First-principles data

At the DFT-r2SCAN level, an O atom (bonded to 2 Ga and 1 Zn; 2.92 Å from the defect) at interstitial H (charge -1; as a hydroxyl; nearest metals Ga at 2.4 Å, In at 2.5 Å, In at 2.6 Å, In at 2.8 Å and Ga at 3.0 Å) in underdense amorphous InGaZnO4 of density 4.75 g/cm³ (remark: not checked against measurements; a learned potential made the glass; it may ionize in a larger cell; metals trap two of the electrons, and in HSE06 such forms are almost never as stable as charge +1; without the cell's charged background, about 0.2 eV higher per unit of positive charge; with the core hole its sign may differ) shows an initial-state oxygen 1s core-electron binding energy minus its mean value in the film without defects of 0.45 eV and an O 1s BE shift (initial state only, same atom, defective minus pristine) of -0.02 eV.